DFT results

F adsorption on bare α-Al2O3(0001), 0.73/nm² coverage by r²SCAN+rVV10 (remark: the gap nearly closes, so it's sensitive to the cell and method) => shortest bond from adsorbate F to surface Al 1.66 Å
clean NiAl(110) with adsorbed HF, molecularly adsorbed at 1.08 per nm² by r²SCAN+rVV10 => shortest bond from adsorbate F to surface Al 2.24 Å, largest change in F-H bond length on adsorption 0.032 Å
SF6 adsorbed on bare AlN(10-10), coverage 1.08 per nm², intact by r²SCAN+rVV10 (remark: at best metastable, as a reacted form is lower in r2SCAN+rVV10) => shortest bond from adsorbate F to surface Al 2.13 Å, largest change in S-F bond length on adsorption 0.076 Å
fluorine atom adsorbed on the clean (110) facet of RuAl, 1.00/nm² coverage by RPBE => shortest bond from adsorbate F to surface Al 1.77 Å